Calculated properties

gaseous TiF3(NH3)⁻, singlet, in loosely held pieces, anion of: amminetrifluorotitanium
functional: ωB97X-D3(BJ)
remark: a ground state's spin is unsure
d_min(Ti–F): 1.850 Å
Ti–N distance: 3.670 Å

gaseous TiF4(OH2)⁻, doublet, in loosely held pieces, anion of: aquatetrafluorotitanium
functional: ωB97X-D3(BJ)
d_min(Ti–F): 1.854 Å
Ti–O distance: 3.728 Å

gaseous TiF4(NH3)⁺, doublet, in loosely held pieces, cation of: amminetetrafluorotitanium
functional: ωB97X-D3(BJ)
d_min(Ti–F): 1.723 Å
Ti–N distance: 4.446 Å

gaseous TiF4(thf), thf: tetrahydrofuran
functional: PBE0-D3(BJ)
shortest centre–ligand Ti–F bond length: 1.755 Å
maximum centre–ligand Ti–F bond distance: 1.766 Å
Ti-O bond length (central atom to ligand): 2.222 Å
IAO atomic charge at the Ti center: 1.77 e
q(Ti) of the central atom from Bader analysis: 2.50 e

gaseous TiF4(OH2)
functional: PBE0-D3(BJ)
shortest centre–ligand Ti–F bond length: 1.747 Å
maximum centre–ligand Ti–F bond distance: 1.768 Å
Ti-O bond length (central atom to ligand): 2.295 Å
IAO atomic charge at the Ti center: 1.77 e
q(Ti) of the central atom from Bader analysis: 2.50 e